gaseous SnH3(vinyl)⁻, doublet, anion of: trihydrido(vinyl)tin by ωB97X-D3(BJ) (remark: the ion is at best metastable) → shortest Sn-H distance (center to ligand) 1.756 Å, longest Sn-H distance (center to ligand) 1.882 Å, Sn-C distance (center to ligand) 2.275 Å, smallest C-Sn-H angle 93 degrees, largest C-Sn-H angle 164 degrees, smallest H-Sn-H angle 94 degrees